DFT results

BaAg2O2 in I41/amd / DFT-HSE06 / energy of formation -1.1 eV/atom
G-phase Ti6Ni16Ge7 / DFT-r2SCAN / energy of formation -0.5 eV/atom
hexagonal V64NiAl31C32 in #187 / DFT-PBEsol / energy of formation -0.6 eV/atom
murdochite-type Ni6MnO8 in Fm-3m / r2SCAN+U / energy of formation -1.4 eV/atom
orthorhombic V5Cr in #65 / DFT-r2SCAN / energy of formation 0.0 eV/atom
hexagonal IrB in #187 / DFT-r2SCAN / energy of formation -0.2 eV/atom
tetragonal Nb4VNi4P4 in #87 / DFT-r2SCAN / energy of formation -0.9 eV/atom
monoclinic In2V2O7 in #8 / HSEsol / energy of formation -2.2 eV/atom